DFT results

In2PbCl6 (space group R3) by vdW-DF-C09 -> cell volume per atom 25.9 Å³ per atom